At the SCAN level, B5P2AsSb2(100) surface (space group C2, no. 5) (3.8 Å film) (remark: doubtful: it includes the strain energy of another functional's geometry) shows a surface energy σ of 1.64 J m-2. According to vdW-DF2, a neutral Sn interstitial in SnGe4O9 (space group C2) (28-atom cell, from the pure elements) (remark: doubtful: it includes the strain energy of another functional's geometry) has a defect formation energy of 1.66 eV. At the DFT-PBEsol level, CuNi3S8 (space group R-3, no. 148) (remark: doubtful: the cells may be in different spin or electronic states, so their differences needn't come from the stated change) shows an electronic DOS in a window of about ±0.4 eV centered on the Fermi energy of 0.630 states/eV per atom. At the DFT-PBEsol level, I_S in famatinite Cu3SbS4 (1 in 16) shows an electronic DOS in a window of about ±0.4 eV centered on the Fermi energy of 0.376 states/eV per atom. At the r2SCAN+SOC level, Al3Ag3Cu (space group R3, no. 146) shows an electronic DOS in a window of about ±0.4 eV centered on the Fermi energy of 0.279 states/eV per atom and a ΔE_mix vs. R3 Ag4Al3 and R3 Cu4Al3 of 21.03 meV per atom. At the rVV10 level, Mo4TaSe10 (space group P1, no. 1) shows a heat of formation of -0.62 eV/atom. At the LAK level, neutral V_H in RhNaK2H6 (space group P-3m1, no. 164) (30-atom cell, from the pure elements) (remark: doubtful: it includes the strain energy of another functional's geometry) shows a defect formation energy of 1.18 eV. According to r2SCAN+rVV10, Sr_Rb in elpasolite CrNaRb2F6 (1 in 6) has a net magnetic moment of the simulation cell (spin only) of 10 μB and a largest on-site spin moment of 2.954 μB. At the BEEF-vdW level, the (100) surface of Ni6SnTeSe (space group I4mm) (7.4 Å film) shows an electronic DOS in a window of about ±0.2 eV centered on the Fermi energy of 0.836 states/eV per atom. According to DFT-r2SCAN, Sb substituting for Te in a sheet of HfZrS2Te2 (25% Sb) has a vertical height h between the lowest and highest atoms of 3.868 angstrom, an avg. dopant–NN distance (3 neighbors) of 2.912 angstrom and an areal strain based on area per atom of -1.953 %. According to DFT-r2SCAN, neutral V_Al (site 2 of 2) in AlLu3O6 (space group R-3, no. 148) (40-atom cell) has a mean radial displacement of the defect's first coordination shell (positive outward) of 0.332 angstrom and a displacement d_max of the most displaced host atom of 0.368 angstrom. According to DFT-r2SCAN, an atomically thin sheet of Sn2ZrS5Se (space group Cm, no. 8) (2 layers) has an electron affinity of 5.57 eV. At the HSEsol level, a neutral Nb vacancy (site 2 of 4) in Nb4WCr3N4 (space group P4mm) (48-atom cell) shows an electronic DOS in a window of about ±0.4 eV centered on the Fermi energy of 0.295 states/eV per atom. At the r2SCAN+D4 level, the (11-20) surface of KBiSeTe (space group R3m) (8.7 Å film) shows a surface energy σ of 0.36 J m-2. At the SevenNet-l3i5 (machine-learned potential) level, Mn6Mo3CrV2 (space group I4mm, no. 107) shows a transverse elastic wave velocity in the polycrystal of 3.009 km s⁻¹ and a Debye temperature (elastic) of 436.4 K. According to DFT-HSE06, AlIn2Sb3(010) surface (space group Pmmn, no. 59) (11.7 Å film) has a calculated band-gap energy of 0.00 eV. At the mBEEF level, Al4Pt2RhRu(110) surface (space group P4mm, no. 99) (10.9 Å film) shows a work function φ of 4.99 eV. At the r2SCAN+rVV10 level, neutral V_Ag in AgTaS2 (space group P63/mmc, no. 194) (32-atom cell, from the pure elements) shows a defect formation energy of 0.11 eV. According to DFT-r2SCAN, Y3Sc7 (space group C2/m) has a shortest interatomic distance of 3.320 angstrom. At the DFT-PBEsol level, a (010) film of Co2Ni3As2 (about 11 Å thick (on the ordered crystal's own axes), with Mn for the outermost Co) shows a net spin moment of 0.50 μB/atom. At the DFT-PBEsol level, Co4Ir2TaTi (space group P4mm, no. 99) shows an electronic DOS in a window of about ±0.4 eV centered on the Fermi energy of 1.027 states/eV per atom. At the PET-OMat-S (machine-learned potential) level, the (100) surface of BaCuCoF6 (space group C2) (5.6 Å film) shows a surface energy σ of 0.29 J m-2. According to DFT-r2SCAN, Cl_C (site 3 of 4) in 8H-carborundum (space group P63mc, no. 186) (12.5% Cl) has an avg. dopant–NN distance (4 neighbors) of 2.818 angstrom and a relative variation of the volume per atom of 14.68 %. According to DFT-PBEsol, CrNb2Ta2N5(110) surface (space group I4mm, no. 107) (4.3 Å film) (remark: not the ground state) has a work function φ of 3.37 eV.